crystal; space group; method; remark; energy of mixing from LaPo and YPo in the Fm-3m structure [meV/atom]
LaYPo2; P4/mmm; DFT-PBEsol; doubtful: the cell and its end members may not have kept one structure; 25.28